Computed values

CuRu<sub>4</sub>Ti<sub>3</sub> in R-3m by r²SCAN → room-temperature resistivity 27.2 μΩ·cm
D022 Ni<sub>3</sub>V in I4/mmm, -1.5% biaxial strain in the (001) plane by HSE → density of states within about 0.2 eV of the Fermi energy 0.366 states/eV per atom, average band velocity magnitude at E<sub>F</sub> 4.492 10⁵ m/s, energy difference ΔE with respect to the unstrained lattice 5.585 meV/atom, mean in-plane stress σ<sub>∥</sub> (positive = tensile) -5.756 GPa
IrNiSi in P4<sub>2</sub>/mmc by HSE → enthalpy of formation -0.59 eV per atom
CdHBr in P1 by GGA-PBEsol → highest phonon frequency at q = 0 for the cell used in the calculation 4216 cm-1
CoNZn<sub>3</sub> in P4/mmm by PBEsol+DMFT → theoretical VBM–CBM gap 0.00 eV
HfSe<sub>2</sub>SnTe<sub>2</sub> in C2/m by r²SCAN+D3(BJ) (remark: doubtful: it relaxed to a cell whose proportions differ from the given one's by over 8%) → lowest optical phonon frequency at Γ (imaginary shown as negative) 32.29 cm-1
Mg<sub>3</sub>PbSe<sub>4</sub> in Pmmm by HSE (remark: without LO-TO splitting) → ω<sub>max</sub>(Γ) 252 cm-1
ScHfO2 in P63/mmc, on the lattice of ScHfN2 by r²SCAN → avg. NN distance r<sub>NN</sub> 2.259 Å, avg. NN distance at the O site (6 neighbors) 2.262 Å